When tetragonal AlGaCoO₄ [P4₁22] is calculated with r2SCAN+U, the formation energy from the elements is -2.4 eV/atom. We ran r2SCAN meta-GGA on YPd4Sn6 [I-42m] and found that its formation energy from the elements is -0.4 eV/atom. We ran r2SCAN meta-GGA on orthorhombic InCd₂Pd₃ [Cmmm] and found that its formation energy from the elements is -0.5 eV/atom. We ran r2SCAN+rVV10 on ScInCl6 [C2] and found that its formation energy from the elements is -2.0 eV/atom. When tetragonal Rh₉RuTi₂ [P4/mmm] is calculated with r2SCAN meta-GGA, the formation energy from the elements is -0.4 eV/atom. We ran r2SCAN meta-GGA on monoclinic In₃AgSr₃ [C2/m] and found that its formation energy from the elements is -0.5 eV/atom. We ran r2SCAN meta-GGA on orthorhombic titanium monotelluride [Pnma] and found that its formation energy from the elements is -0.8 eV/atom. When orthorhombic Bi₂TlNaCs₂ [Ibam] is calculated with r2SCAN+rVV10, the formation energy from the elements is -0.5 eV/atom. We ran r2SCAN+rVV10 on rhombohedral InPb₂KCl₆ [R3] and found that its formation energy from the elements is -1.5 eV/atom. We ran r2SCAN+rVV10 on monoclinic LaAgRbCl₅ [C2/c] and found that its formation energy from the elements is -2.1 eV/atom. When BaGa3Cr9O19 [P63mc] is calculated with r2SCAN+U, the formation energy from the elements is -2.4 eV/atom. When trigonal UGaRbBr₆ [P3̄1c] is calculated with r2SCAN+U, the formation energy from the elements is -1.5 eV/atom.